Q: What does DFT-r2SCAN give for the GaNiTb(100) surface [Pnma, No. 62] (top layer Tb, then Ga)?
A: The work function Φ is 2.72 eV.

Task: estimate the DFT-r2SCAN result for the half-Heusler BiNiZr(111) surface (top layer Bi, then Ni).
Answer: work function Φ 4.76 eV

Q: What does DFT-r2SCAN give for the ordered W0.5Mo0.5(101) surface [P4/nmm, No. 129] (top layer WMo, then 2 W)?
A: The work function Φ is 4.10 eV.

Q: What does DFT-r2SCAN give for the (001) surface of Gd8Sn3O8 [C2/m] (ending in half a plane of Sn over O)?
A: The work function Φ is 3.12 eV.

Q: What does DFT-r2SCAN give for the Zn6Mo(111) surface [Fm-3m, No. 225] (top layer MoZn3, then 3 Zn)?
A: The work function Φ is 4.20 eV.

Q: What does DFT-r2SCAN give for the Zr3AsN(001) surface [Cmcm, No. 63] (top layer a half layer of ZrAs, then Zr)?
A: The work function Φ is 3.78 eV.

Task: estimate the DFT-r2SCAN result for the (103) surface of Sc4CSb2 [I4/mmm] (ending in half a plane of Sc over Sc and Sb).
Answer: work function Φ 3.01 eV

Q: What does DFT-r2SCAN give for the CuNiY2(011) surface [Amm2, No. 38] (top layer Y, then Ni)?
A: The work function Φ is 2.59 eV.

Task: estimate the DFT-r2SCAN result for the Zn3Tb(100) surface [Pnma, No. 62] (top layer a half layer of Zn, then TbZn).
Answer: work function Φ 3.52 eV

When SiC (phase not stated) is measured, the work function is 3.5 eV (effective Richardson value, thermionic emission).
Q: What does DFT-r2SCAN give for the 10H-carborundum(10-10) surface [P3m1, No. 156] (top layer SiC (out of Si3C3), then Si3C3)?
A: The work function Φ is 4.78 eV.

Task: estimate the DFT-r2SCAN result for the RuFe4Nb(100) surface [F-43m, No. 216] (top layer Nb, then 2 Fe).
Answer: work function Φ 3.91 eV

Q: What does DFT-r2SCAN give for the ZnMo2Ti6(001) surface [C2/m, No. 12] (top layer Ti, then Ti and Ti)?
A: The work function Φ is 3.38 eV.

Q: What does r²SCAN+rVV10 give for the Ge5AsTe4(103) surface [I4/mmm, No. 139] (top layer a half layer of Ge, then Te and Ge)?
A: The work function Φ is 4.77 eV.

Task: estimate the DFT-r2SCAN result for the CrAg3F7(110) surface [Cm, No. 8] (top layer F, then Ag).
Answer: work function Φ 6.57 eV

Task: estimate the DFT-r2SCAN result for the α-Pd3Nb(101) surface (top layer Pd, then Pd and Nb).
Answer: work function Φ 4.55 eV

Task: estimate the DFT-r2SCAN result for the Ti7Al2O15(001) surface [C2/m, No. 12] (top layer O, then 2 O).
Answer: work function Φ 4.37 eV

Task: estimate the DFT-r2SCAN result for the InNiLa(0001) surface [P-62m, No. 189] (top layer Ni2In3, then La3Ni).
Answer: work function Φ 4.09 eV

Q: What does DFT-r2SCAN give for the (100) surface of Sr3CaFe4O12 [Amm2] (ending in Sr2O2 over Fe2O3)?
A: The work function Φ is 2.81 eV.

Q: What does DFT-r2SCAN give for the Zr6O2N(010) surface [Pnnm, No. 58] (top layer Zr, then 2 Zr)?
A: The work function Φ is 3.03 eV.

Q: What does r²SCAN+rVV10 give for the SnCu2Te3(101) surface [Imm2, No. 44] (top layer 2 Te, then Te)?
A: The work function Φ is 5.50 eV.

Q: What does r²SCAN+rVV10 give for the La5Si2Bi2(110) surface [Cmce, No. 64] (top layer La, then Si)?
A: The work function Φ is 3.08 eV.

Task: estimate the DFT-r2SCAN result for the Ga5CoY(100) surface [P4/mmm, No. 123] (top layer a half layer of Ga, then YCoGa2).
Answer: work function Φ 4.36 eV

Task: estimate the DFT-r2SCAN result for the PbCuHo(10-12) surface [P6_3mc, No. 186] (top layer Pb, then Ho2Cu).
Answer: work function Φ 4.05 eV

Q: What does DFT-r2SCAN give for a (110) slab of europium aluminium borate (EuAl3(BO3)4) [C2, No. 5] (top layer O, then O and Al)?
A: The work function Φ is 6.83 eV.

Task: estimate the DFT-r2SCAN result for the Zn5La(10-11) surface [P6/mmm, No. 191] (top layer a half layer of Zn, then Zn and Zn).
Answer: work function Φ 4.16 eV

Task: estimate the DFT-r2SCAN result for the Zn3RhCa2(10-11) surface [R-3m, No. 166] (top layer Ca, then RhZn2).
Answer: work function Φ 2.14 eV

Task: estimate the DFT-r2SCAN result for the AlFeMn2(111) surface [Pmmm, No. 47] (top layer AlFeMn2, then AlFeMn2).
Answer: work function Φ 4.52 eV

Task: estimate the r²SCAN+rVV10 result for the ordered Hg0.8Zn0.2Te(10-11) surface [R3m, No. 160] (top layer Hg, then Te, Hg, Te and Zn).
Answer: work function Φ 3.94 eV

Task: estimate the r²SCAN+rVV10 result for the Bi6In2Sr5(010) surface [Pbam, No. 55] (top layer Sr, then Bi).
Answer: work function Φ 2.23 eV

Q: What does DFT-r2SCAN give for the (311) surface of YPtSb [F-43m] (ending in Pt over Sb)?
A: The work function Φ is 4.53 eV.

Q: What does DFT-r2SCAN give for the (111) surface of Fe2VGa [Fm-3m] (ending in half a plane of Fe over V)?
A: The work function Φ is 3.84 eV.

Task: estimate the r²SCAN+rVV10 result for the Y4Sb3(211) surface [I-43d, No. 220] (top layer a half layer of Y, then Y and Sb).
Answer: work function Φ 2.74 eV